Computed values

HSE12s+SOC run on TiHf2SSe5 (No. 156), neutral sulfur vacancy, supercell of 36 atoms finished: calculated HOMO-LUMO energy gap ΔE_HL = 0.000 eV
HSE06 run on tavorite VPO4F, iron atom occupying a vanadium lattice site, 1/4 substitution finished: calculated HOMO-LUMO energy gap ΔE_HL = 1.344 eV, net magnetic moment of the simulation cell (spin only) = 7 μB, maximum site-projected spin moment = 4.308 μB